Calculated properties

Within HSE06 ΔSCF on r²SCAN+rVV10 geometries, a surface O atom (bonded to Si, and to Si of the adsorbate; 0.4 Å below the adsorbate-free surface's top heavy atom) beside the adsorbed product of the step O-H* + Si2Cl6 → O-Si(SiCl3)Cl2* + HCl (SiCl3 = trichlorosilyl) on amorphous SiO₂ surface at a coverage of 4.1 OH per nm² (surface concentration Γ = 0.69 nm⁻²) (remark: its lab check passed, but had no case like this; one small patch, and a learned potential made the glass; the surface is metastable, as it has a lower form; the product may have lower forms) is found to have a binding energy E_b of the oxygen 1s level with respect to the vacuum level of the surface without adsorbates (calibrated to one measured line) of 538.26 eV and an O 1s core-level shift with respect to the substrate line of 0.09 eV. A surface O atom (bonded to Hf, and to C of the adsorbate; 0.4 Å above the adsorbate-free surface's top heavy atom) beside reacted acetic acid (split into C2H3O (on Hf and O) and OH (on Hf)) on HfO₂(001) (monoclinic, clean surface) (surface concentration Γ = 0.95 nm⁻²) was studied in PBEsol ΔSCF on r²SCAN+rVV10 geometries (remark: its lab check passed, but had no case like this; the surface is metastable, as it has a lower form; other products may be lower), where its binding energy E_b of the oxygen 1s level with respect to the vacuum level of the surface without adsorbates (calibrated to one measured line) equals 538.23 eV and its O 1s core-level shift with respect to the substrate line equals 2.04 eV.